Relaxed structures from a DFT study of the Cd vacancy at the Te core of the 30° Shockley partial in CdTe (F-43m)

They can include metastable forms and reference structures, such as a clean host or a free molecule. Learned potentials proposed many of the starting structures, and made any amorphous part.

The defect in the dipole's cell (Cd287Te288, charge +1, net moment 1 μB), relaxed in r2SCAN:
575
Lattice="24.8616 -22.7179 1.0841 23.4425 22.7179 -1.3517 0 0 18.5481" pbc="T T T"
Cd 33.178 11.852 -0.652
Cd 17.102 11.76 -0.567
Te 17.136 14.622 -0.557
Te 27.879 7.077 -0.463
Cd 22.435 7.943 -0.466
Cd 30.533 8.046 -0.531
Te 22.464 10.801 -0.498
Te 30.519 10.875 -0.545
Cd 25.135 11.769 -0.49
Te 25.174 14.616 -0.457
Cd 19.829 15.548 -0.472
Cd 27.845 15.59 -0.493
Cd 27.937 4.243 -0.373
Te 19.899 18.401 -0.382
Te 27.907 18.43 -0.4
Cd 22.593 19.365 -0.356
Cd 33.475 0.509 -0.147
Te 20.358 -4.271 0.123
Cd 31.095 -3.349 0.092
Te 36.63 -4.202 0.193
Te 17.784 -8.063 0.348
Cd 36.607 -7.087 0.308
Cd 12.427 -7.128 0.638
Cd 39.343 -3.388 0.606
Cd 15.101 -3.305 0.668
Te 9.743 -8.043 0.762
Te 12.444 -4.308 0.769
Cd 7.136 -3.302 0.886
Te 39.607 -0.51 0.921
Te 47.627 -0.508 0.881
Cd 44.973 0.457 0.933
Te 7.268 -0.461 1.018
Cd 4.614 0.497 1.088
Cd 12.528 0.484 1.132
Te 4.867 3.327 1.32
Cd 7.568 4.274 1.328
Cd 39.958 4.363 1.33
Te 12.985 3.287 1.436
Te 7.65 7.117 1.425
Te 39.932 7.165 1.417
Cd 10.356 8.022 1.518
Te 15.124 -0.554 1.553
Cd 37.238 0.748 1.564
Te 37.254 3.503 1.637
Cd 15.801 4.068 1.588
Cd 34.528 8.102 1.634
Cd 13.075 11.798 1.618
Te 15.735 6.959 1.686
Te 34.524 10.914 1.657
Te 31.889 7.1 1.786
Cd 18.415 7.925 1.772
Cd 26.501 8 1.849
Te 18.437 10.792 1.751
Te 26.492 10.84 1.826
Cd 21.117 11.744 1.815
Cd 29.159 11.801 1.777
Te 21.162 14.6 1.844
Te 29.172 14.636 1.82
Te 21.224 3.233 1.854
Cd 23.867 4.201 1.929
Cd 31.922 4.278 1.863
Te 23.836 7.047 1.853
Cd 23.842 15.563 1.864
Cd 26.596 19.393 1.93
Te 18.89 -0.546 1.996
Te 29.297 3.283 1.953
Te 23.916 18.41 1.955
Te 26.859 -0.498 2.17
Te 34.866 -0.505 2.183
Cd 21.489 0.385 2.155
Cd 29.505 0.456 2.157
Te 24.378 -4.264 2.374
Te 32.495 -4.262 2.426
Cd 27.043 -3.329 2.361
Te 21.726 -19.431 2.524
Cd 24.409 -18.454 2.451
Te 24.477 -15.619 2.538
Cd 27.162 -14.662 2.5
Te 27.18 -11.822 2.525
Cd 29.865 -10.884 2.531
Te 29.852 -8.037 2.486
Cd 24.458 -7.092 2.487
Cd 32.538 -7.122 2.535
Cd 35.187 -3.372 2.474
Cd 19.169 -3.246 2.521
Cd 19.179 -14.63 2.633
Te 35.243 -11.836 2.6
Cd 21.828 -10.872 2.579
Te 21.788 -8.046 2.555
Te 37.953 -8.046 2.642
Te 19.147 -11.812 2.683
Cd 16.476 -7.284 2.73
Te 16.578 -4.484 2.746
Cd 40.654 -7.161 2.843
Cd 13.77 -10.91 2.864
Te 13.768 -8.097 2.93
Te 40.711 -4.293 2.924
Cd 43.427 -3.376 3.021
Cd 8.397 -7.12 3.088
Cd 11.098 -3.36 3.079
Te 8.422 -4.291 3.193
Te 43.613 -0.526 3.238
Cd 40.998 0.503 3.248
Te 11.043 -0.528 3.286
Te 3.339 -0.483 3.436
Cd 8.453 0.548 3.393
Cd 0.673 0.465 3.476
Te 41.191 3.308 3.634
Te 8.907 3.341 3.656
Cd 11.658 4.211 3.757
Te 11.689 7.06 3.846
Cd 38.588 8.088 3.753
Te 35.899 7.195 3.943
Te 14.41 10.814 3.942
Te 17.183 3.187 4.032
Cd 35.854 4.399 3.971
Cd 14.405 7.94 3.985
Cd 33.17 11.832 3.987
Cd 19.853 4.166 4.144
Te 19.795 7.022 4.11
Cd 30.525 8.035 4.107
Te 22.471 10.82 4.138
Te 30.509 10.865 4.092
Cd 17.098 11.744 4.063
Cd 25.144 11.777 4.147
Te 17.133 14.608 4.077
Cd 27.849 15.589 4.147
Te 33.28 3.312 4.189
Te 27.869 7.07 4.17
Cd 22.469 7.97 4.165
Te 25.176 14.622 4.18
Cd 19.825 15.54 4.162
Te 27.91 18.429 4.24
Te 15.09 -0.735 4.336
Te 25.274 3.282 4.263
Cd 27.926 4.236 4.259
Te 19.896 18.394 4.253
Cd 22.589 19.36 4.279
Cd 17.807 0.402 4.356
Te 22.87 -0.504 4.505
Te 30.867 -0.511 4.492
Cd 25.512 0.458 4.486
Cd 33.479 0.507 4.493
Cd 28.412 -18.447 4.737
Te 28.421 -4.266 4.691
Cd 23.07 -3.323 4.717
Cd 31.097 -3.348 4.73
Te 25.724 -19.416 4.764
Te 28.493 -15.607 4.818
Cd 31.188 -14.671 4.84
Cd 25.833 -10.879 4.842
Te 25.808 -8.042 4.809
Cd 28.485 -7.108 4.798
Te 20.426 -4.309 4.832
Te 36.627 -4.208 4.829
Cd 20.436 -18.446 4.85
Te 20.473 -15.618 4.947
Cd 23.154 -14.659 4.861
Te 23.154 -11.827 4.899
Te 31.214 -11.821 4.853
Cd 33.91 -10.904 4.923
Te 33.916 -8.038 4.863
Cd 20.461 -7.13 4.894
Cd 36.602 -7.094 4.944
Cd 17.821 -10.927 5.041
Cd 15.136 -3.567 4.965
Te 17.804 -8.113 5.078
Te 15.126 -11.817 5.176
Cd 39.339 -3.391 5.243
Cd 12.422 -7.174 5.26
Te 12.442 -4.356 5.342
Te 9.734 -8.064 5.394
Cd 12.592 0.424 5.44
Cd 7.141 -3.314 5.53
Te 47.615 -0.512 5.509
Te 39.607 -0.513 5.561
Cd 44.964 0.46 5.565
Te 7.316 -0.48 5.765
Cd 4.654 0.488 5.787
Te 13.065 3.185 6.041
Te 4.892 3.321 5.967
Cd 7.6 4.255 5.999
Cd 39.956 4.36 5.97
Te 7.664 7.099 6.078
Te 39.931 7.162 6.06
Cd 37.239 0.746 6.207
Cd 10.383 7.968 6.197
Cd 13.073 11.786 6.248
Te 37.253 3.502 6.278
Cd 15.809 4.084 6.317
Te 15.742 6.964 6.319
Cd 34.531 8.108 6.271
Te 34.533 10.922 6.295
Te 31.891 7.103 6.422
Cd 18.424 7.931 6.42
Te 18.437 10.795 6.389
Cd 29.166 11.81 6.416
Te 21.234 3.271 6.521
Cd 31.921 4.281 6.499
Te 23.843 7.052 6.492
Cd 26.51 8.006 6.488
Te 26.499 10.846 6.463
Cd 21.118 11.745 6.455
Te 21.159 14.6 6.482
Te 29.188 14.647 6.456
Cd 23.839 15.559 6.503
Te 29.293 3.285 6.586
Cd 23.906 4.209 6.574
Te 23.911 18.405 6.592
Cd 26.591 19.378 6.57
Te 18.832 -0.521 6.846
Te 26.866 -0.499 6.819
Te 34.867 -0.505 6.825
Cd 21.496 0.449 6.794
Cd 29.512 0.461 6.799
Te 24.407 -4.274 7.046
Cd 27.069 -3.329 7.012
Cd 24.405 -18.452 7.087
Cd 27.154 -14.66 7.135
Te 29.85 -8.035 7.122
Cd 24.469 -7.106 7.136
Te 32.495 -4.26 7.064
Cd 35.187 -3.373 7.11
Cd 19.045 -3.345 7.107
Te 21.722 -19.428 7.164
Te 24.471 -15.617 7.176
Te 35.251 -11.88 7.243
Te 27.174 -11.82 7.162
Cd 21.834 -10.877 7.232
Cd 29.858 -10.882 7.162
Te 21.798 -8.051 7.225
Cd 32.535 -7.119 7.166
Cd 19.183 -14.649 7.287
Te 37.952 -8.058 7.274
Te 19.16 -11.833 7.358
Cd 16.44 -7.129 7.372
Te 16.393 -4.31 7.372
Cd 13.776 -10.881 7.505
Cd 40.653 -7.166 7.475
Te 13.763 -8.064 7.58
Te 40.711 -4.297 7.559
Cd 8.417 -7.104 7.725
Cd 43.427 -3.378 7.656
Cd 11.161 -3.342 7.675
Te 8.475 -4.273 7.821
Te 11.492 -0.548 7.847
Te 43.615 -0.528 7.874
Cd 41.001 0.504 7.887
Cd 8.792 0.47 8.047
Te 3.293 -0.496 8.068
Cd 0.637 0.47 8.107
Te 8.996 3.293 8.297
Te 41.193 3.309 8.274
Cd 11.776 4.033 8.442
Cd 38.589 8.103 8.39
Te 11.732 6.938 8.491
Cd 35.852 4.407 8.608
Te 35.9 7.204 8.582
Cd 14.402 7.942 8.625
Te 14.409 10.814 8.575
Cd 33.172 11.836 8.623
Te 17.162 3.262 8.734
Cd 30.528 8.038 8.744
Te 30.512 10.867 8.729
Cd 17.097 11.749 8.7
Te 17.132 14.613 8.713
Te 33.279 3.316 8.826
Cd 19.864 4.181 8.834
Te 19.801 7.034 8.755
Te 27.873 7.072 8.809
Cd 22.48 7.976 8.807
Te 22.477 10.826 8.776
Cd 25.152 11.781 8.785
Te 25.183 14.626 8.816
Cd 19.825 15.544 8.8
Cd 27.857 15.592 8.783
Te 25.281 3.283 8.911
Cd 27.935 4.238 8.899
Te 19.897 18.398 8.89
Te 27.926 18.431 8.872
Cd 22.593 19.36 8.918
Te 14.71 -0.605 8.997
Te 22.84 -0.497 9.128
Te 30.867 -0.508 9.135
Cd 17.404 0.455 9.101
Cd 25.496 0.456 9.119
Cd 33.479 0.511 9.133
Te 28.429 -4.267 9.344
Cd 23.031 -3.323 9.344
Te 25.723 -19.415 9.397
Cd 28.412 -18.448 9.367
Te 28.489 -15.608 9.447
Cd 28.489 -7.109 9.44
Cd 31.104 -3.346 9.373
Cd 20.436 -18.444 9.495
Cd 23.155 -14.658 9.505
Cd 31.176 -14.657 9.464
Te 31.214 -11.811 9.48
Cd 25.837 -10.88 9.487
Cd 33.909 -10.891 9.538
Te 25.813 -8.044 9.461
Te 33.918 -8.03 9.491
Cd 20.444 -7.092 9.537
Te 20.367 -4.264 9.451
Te 36.629 -4.208 9.464
Te 20.474 -15.616 9.605
Te 23.158 -11.825 9.552
Cd 36.607 -7.093 9.575
Cd 17.809 -10.869 9.673
Te 17.776 -8.048 9.696
Cd 15 -3.324 9.689
Te 15.126 -11.8 9.814
Cd 12.41 -7.135 9.912
Cd 39.341 -3.391 9.877
Te 9.732 -8.06 10.035
Te 12.369 -4.32 10.032
Cd 7.161 -3.314 10.158
Te 39.604 -0.512 10.195
Te 47.618 -0.513 10.155
Cd 44.966 0.452 10.206
Te 7.329 -0.473 10.292
Cd 4.667 0.493 10.358
Te 4.904 3.324 10.587
Cd 7.612 4.262 10.598
Cd 39.958 4.374 10.606
Te 7.665 7.108 10.685
Te 39.933 7.178 10.697
Cd 37.241 0.757 10.84
Te 13.143 3.197 10.842
Cd 10.378 7.995 10.758
Te 37.256 3.512 10.913
Cd 34.532 8.116 10.911
Te 34.533 10.93 10.935
Cd 13.076 11.796 10.88
Te 15.769 7.05 10.97
Te 18.452 10.832 11.028
Cd 15.811 4.195 11.064
Cd 31.921 4.284 11.138
Te 23.848 7.059 11.134
Te 31.893 7.107 11.061
Cd 18.458 7.975 11.075
Cd 26.515 8.009 11.129
Te 26.503 10.849 11.102
Cd 21.136 11.768 11.093
Cd 29.17 11.812 11.055
Te 21.171 14.619 11.118
Te 29.187 14.647 11.096
Cd 23.853 15.573 11.139
Te 21.239 3.285 11.181
Te 29.293 3.287 11.228
Cd 23.911 4.215 11.223
Te 23.93 18.418 11.228
Cd 26.613 19.396 11.202
Cd 13.654 0.387 11.379
Cd 21.44 0.452 11.408
Cd 29.495 0.461 11.435
Te 18.761 -0.474 11.45
Te 26.844 -0.495 11.455
Te 34.873 -0.502 11.461
Cd 27.044 -3.326 11.646
Cd 24.409 -18.457 11.723
Te 24.375 -4.26 11.676
Te 32.504 -4.259 11.703
Cd 35.195 -3.37 11.748
Te 21.728 -19.437 11.799
Te 24.48 -15.623 11.811
Cd 27.162 -14.663 11.772
Te 27.186 -11.824 11.799
Cd 29.867 -10.883 11.799
Te 29.86 -8.036 11.76
Cd 24.455 -7.092 11.773
Cd 32.543 -7.118 11.802
Cd 19.009 -3.289 11.755
Cd 19.174 -14.601 11.926
Te 35.251 -11.859 11.855
Cd 21.822 -10.849 11.869
Te 21.777 -8.021 11.866
Te 37.954 -8.049 11.909
Te 19.14 -11.78 11.999
Cd 16.428 -7.084 12.011
Te 16.357 -4.262 11.986
Cd 13.773 -10.868 12.143
Cd 40.655 -7.162 12.114
Te 13.762 -8.051 12.215
Te 40.711 -4.294 12.196
Cd 43.427 -3.378 12.294
Cd 8.413 -7.101 12.365
Cd 11.107 -3.266 12.38
Te 8.448 -4.272 12.472
Te 43.609 -0.528 12.511
Cd 40.996 0.505 12.52
Te 11.202 -0.455 12.602
Cd 8.587 0.562 12.624
Te 3.347 -0.479 12.687
Cd 0.68 0.464 12.738
Te 41.192 3.31 12.905
Te 8.954 3.365 12.928
Cd 38.595 8.12 13.028
Cd 11.711 4.241 13.058
Te 11.7 7.092 13.108
Cd 35.856 4.416 13.246
Te 35.907 7.214 13.219
Te 14.413 10.855 13.217
Cd 14.406 7.988 13.276
Cd 17.107 11.763 13.346
Cd 33.179 11.855 13.264
Te 17.207 3.278 13.396
Te 19.816 7.067 13.405
Cd 30.53 8.045 13.383
Te 22.486 10.842 13.415
Te 30.52 10.876 13.369
Cd 25.16 11.793 13.423
Te 17.138 14.626 13.352
Cd 19.832 15.55 13.439
Cd 27.861 15.603 13.421
Te 33.284 3.321 13.462
Cd 19.875 4.216 13.509
Cd 27.93 4.239 13.541
Te 27.875 7.075 13.45
Cd 22.493 7.994 13.453
Te 25.188 14.636 13.455
Te 19.901 18.403 13.526
Te 27.927 18.443 13.516
Cd 22.595 19.364 13.549
Te 25.276 3.288 13.559
Te 14.987 -0.455 13.807
Te 22.791 -0.48 13.755
Te 30.871 -0.507 13.761
Cd 25.452 0.456 13.751
Cd 33.482 0.515 13.765
Cd 17.679 0.479 13.927
Te 25.732 -19.418 14.03
Cd 28.421 -18.45 13.993
Te 28.426 -4.266 13.967
Cd 22.991 -3.302 13.976
Cd 31.101 -3.345 14.004
Cd 20.437 -18.446 14.121
Te 28.5 -15.61 14.082
Cd 23.16 -14.658 14.133
Cd 31.192 -14.666 14.093
Te 31.221 -11.817 14.116
Cd 25.843 -10.879 14.116
Te 25.817 -8.043 14.084
Te 33.922 -8.03 14.127
Cd 28.492 -7.107 14.071
Te 20.319 -4.22 14.098
Te 36.632 -4.205 14.103
Te 20.48 -15.619 14.218
Te 23.165 -11.827 14.169
Cd 33.914 -10.893 14.166
Cd 36.609 -7.091 14.214
Cd 20.418 -7.046 14.178
Cd 17.794 -10.794 14.32
Cd 15.038 -3.232 14.315
Te 17.738 -7.966 14.366
Te 15.131 -11.782 14.451
Cd 12.424 -7.111 14.547
Cd 39.344 -3.388 14.516
Te 9.744 -8.039 14.675
Te 12.422 -4.29 14.651
Cd 7.158 -3.288 14.802
Te 39.608 -0.51 14.835
Te 47.619 -0.508 14.774
Cd 44.967 0.458 14.834
Te 7.332 -0.451 14.97
Cd 4.669 0.491 15.029
Cd 12.587 0.518 14.974
Te 4.881 3.327 15.23
Cd 7.581 4.277 15.24
Cd 39.958 4.366 15.24
Te 7.657 7.121 15.337
Te 39.935 7.169 15.327
Te 13.047 3.308 15.381
Cd 10.359 8.038 15.423
Cd 37.24 0.751 15.477
Te 37.255 3.507 15.548
Cd 34.538 8.129 15.546
Cd 13.078 11.809 15.53
Te 15.738 7.018 15.598
Te 34.546 10.944 15.571
Te 31.9 7.113 15.696
Cd 18.425 7.948 15.724
Te 18.444 10.813 15.669
Te 26.505 10.854 15.74
Cd 21.125 11.755 15.734
Cd 29.171 11.82 15.692
Te 29.193 14.656 15.733
Te 21.239 3.275 15.833
Cd 15.846 4.143 15.755
Cd 31.926 4.289 15.773
Te 23.849 7.062 15.776
Cd 26.513 8.014 15.768
Te 21.164 14.608 15.757
Cd 23.844 15.566 15.777
Cd 26.591 19.387 15.838
Te 29.301 3.29 15.863
Cd 23.891 4.217 15.873
Te 23.911 18.411 15.865
Te 26.856 -0.496 16.063
Te 34.869 -0.503 16.095
Cd 21.363 0.412 16.064
Cd 29.502 0.463 16.06
Te 24.377 -4.262 16.284
Te 32.499 -4.26 16.337
Cd 27.041 -3.326 16.27
Te 21.727 -19.43 16.431
Cd 24.411 -18.454 16.352
Te 24.481 -15.62 16.443
Cd 27.164 -14.661 16.402
Te 27.185 -11.822 16.433
Cd 29.869 -10.882 16.432
Te 29.857 -8.036 16.395
Cd 24.46 -7.09 16.395
Cd 32.542 -7.119 16.437
Cd 35.19 -3.371 16.384
Cd 19.016 -3.109 16.401
Te 18.715 -0.342 16.377
Cd 19.182 -14.63 16.542
Te 35.246 -11.823 16.504
Cd 21.836 -10.861 16.49
Te 21.79 -8.038 16.464
Te 19.159 -11.812 16.587
Te 37.956 -8.037 16.552
Cd 16.4 -6.913 16.684
Te 16.321 -4.08 16.722
Cd 13.788 -10.843 16.78
Cd 40.659 -7.155 16.753
Te 40.716 -4.287 16.835
Te 13.778 -8.022 16.852
Cd 43.433 -3.372 16.931
Cd 8.418 -7.083 17.003
Cd 11.163 -3.33 17.009
Te 8.472 -4.252 17.11
Te 43.622 -0.523 17.149
Cd 41.005 0.504 17.159
Te 3.295 -0.487 17.316
Te 11.352 -0.496 17.284
Cd 8.696 0.504 17.295
Cd 0.639 0.472 17.372
Te 41.195 3.31 17.542
Te 8.921 3.332 17.561
Cd 11.645 4.238 17.656
Te 11.693 7.092 17.748
Cd 38.59 8.098 17.658
Cd 35.853 4.405 17.88
Te 35.901 7.202 17.852
Cd 14.411 7.967 17.913
Te 14.411 10.839 17.858
Te 17.089 2.944 17.957
Te 19.774 6.961 18.03
Te 33.28 3.315 18.098
Cd 19.654 4.069 18.087
Te 25.292 3.284 18.189
Te 22.866 -0.49 18.365
Te 30.863 -0.511 18.397
Cd 25.502 0.452 18.376
Cd 28.405 -18.442 18.633
Te 28.419 -4.266 18.599
Cd 23.003 -3.306 18.594
Te 25.718 -19.413 18.669
Te 28.49 -15.603 18.722
Cd 31.179 -14.653 18.737
Te 25.81 -8.041 18.717
Cd 28.487 -7.108 18.707
Cd 20.44 -18.445 18.76
Cd 23.162 -14.661 18.769
Te 23.162 -11.828 18.805
Te 31.215 -11.807 18.758
Cd 25.841 -10.877 18.753
Cd 33.907 -10.881 18.82
Te 33.918 -8.02 18.77
Cd 20.449 -7.079 18.785
Te 20.479 -15.617 18.854
Cd 17.811 -10.881 18.906
Te 15.129 -11.807 19.077
